Simulation summary

DFT (r2SCAN) run on (4 0 -3) monoclinic Au1 Nd2 O1 P2 surface (C2/m, no. 12), P termination above O finished: work function = 3.66 eV
r²SCAN+rVV10 with HSE06 band edges run on MgCd3Te4 (P-43m), F on Te's site, in the growth that favours it most finished: defect formation energy E^f for a mid-gap Fermi level = 2.18 eV